First-principles data

monoclinic NaOH, uniaxial [100] strain of -2% / PBE / largest Na–ligand distance in the first coordination shell 2.430 angstrom / mean ε_trans 0.575 %
ordered Na0.5Li0.5MnS2 [Pmm2, #25], ε_biax = -0.5% in the (001) plane / PBE (remark: not the ground state) / largest Na–ligand distance in the first coordination shell 2.870 angstrom / perpendicular strain ε⊥ along the (001) normal 0.362 %
NaHZnP2O7 [P-1], +3% uniaxial strain along [100] / PBE / largest Na–ligand distance in the first coordination shell 2.828 angstrom / mean ε_trans -0.927 %
ordered K0.5Na0.5HTe [Pm, #6], uniaxial [010] strain of +1.2% / PBE / largest Na–ligand distance in the first coordination shell 3.970 angstrom / mean ε_trans -0.229 %